Computed values

According to PBE0, rhombohedral ordered InSe0.75S0.25 in R3m, rhombohedral (remark: doubtful: it includes the strain energy of another functional's geometry) has an energy of mixing from InSe and InS in the R3m structure of 5.563 meV/atom.